DFT results

| Compound | Space group | Case | Method | Remark | Substitutional energy [eV] |
|---|---|---|---|---|---|
| La₂PdAu₃Ge₄ (lanthanum palladium gold germanide) | No. 99 | Pt at the Au position (5-fold site), 1 in 12 | PET-MAD-S 1.6 (machine-learned potential) | - | -1.20 |
| Pt₃AgCu₈ intermetallic | No. 47 | Cd at the Cu position (site 4 of 5), 1 in 32 | optPBE-vdW | doubtful: it includes the strain energy of another functional's geometry | 0.00 |
| CsCl-type AlNi | - | Mn at the Ni position, 1 in 16 | r²SCAN+rVV10 | - | 1.34 |
| LaIrCoSi2 | I-4m2 | Ni substituting for Co, 1 in 5 | r2SCAN | - | -0.02 |
| BaGa₄O₇ (barium gallium oxide) | No. 31 | Pb at the Ga position (site 2 of 2), 1 in 16 | r²SCAN+rVV10 | doubtful: it includes the strain energy of another functional's geometry | 3.79 |
| SrMg2Cu2Sn2 | R-3m | Ag substituting for Mg, 1 in 8 | HSE06 | - | 0.26 |
| stannite ZnCu₂GeS₄ | No. 121 | W at the Zn position, 1 in 4 | PBEsol | - | 2.86 |
| Ga₂AlAs₃ (gallium aluminum arsenide) | No. 5 | Si at the As position (site 2 of 3), 1 in 24 | r2SCAN | doubtful | 1.79 |
| In₈N₃As₅ | No. 119 | Ge at the As position (site 1 of 2), 1 in 10 | HSE06 | - | 1.36 |
| half-Heusler RhThSb | - | P at the Sb position, 1 in 8 | r2SCAN | - | 0.40 |
| TaIrCo4 | F-43m | Rh substituting for Co, 1 in 16 | HSE06 | doubtful: it includes the strain energy of another functional's geometry | -0.53 |
| La₃Ru₂Sn₇ intermetallic | No. 10 | Pb at the Sn position (site 3 of 4), 1 in 14 | PET-MAD-S 1.6 (machine-learned potential) | - | 0.50 |